Simulation summary

We ran B3LYP-D4/C-PCM on the transition state in the aqueous cleavage of the Ge-H bond of GeH(SiH3)2-H (a cluster model of SiGe) by acid hydrolysis with H3O⁺ (3 further explicit waters, etchant at 1 mol/L, direct path with no adduct; at this point: Ge-O forms, Ge-H breaks and 2 H transfers) and found that its d(Ge–H) for the bond to the leaving group is 1.806 Å, its abs(ν_imag) is 675 cm^-1, its forming Ge–O bond distance is 2.353 Å and its entering group–reaction centre–leaving group angle is 173 deg.
We ran B3LYP-D4/C-PCM on the second transition state in the aqueous cleavage of the Ge-H bond of Ge(GeH3)3-H (a cluster model of germanium) by OH⁻ with N(CH3)4⁺ (3 further explicit waters, etchant at 1 mol/L, its parts already together, direct path with no adduct; at this point: H transfer) and found that its d(Ge–H) for the bond to the leaving group is 3.370 Å and its abs(ν_imag) is 1305 cm^-1.
We ran B3LYP-D4/C-PCM on the transition state in the aqueous oxidation of the Ge-H bond of GeH3-H by H2SO5 (3 further explicit waters, etchant at 1 mol/L, its parts already together, one-step oxidation; at this point: Ge-O forms, H-O forms, Ge-H breaks, O-O breaks and H transfer) and found that its d(Ge–H) for the bond to the leaving group is 1.637 Å, its abs(ν_imag) is 815 cm^-1, its forming Ge–O bond distance is 3.003 Å and its entering group–reaction centre–leaving group angle is 7 deg.